{"formula": "Cu substituting for Al at the Σ7 (321)[-111] symmetric tilt grain boundary in CsCl-type RuAl", "case": "1.0 solute atoms per nm²", "xc": "RPBE", "remark": "not checked against measurements", "segregation energy relative to the equivalent site in bulk RuAl (negative if bound), most stable site [eV]": -0.41}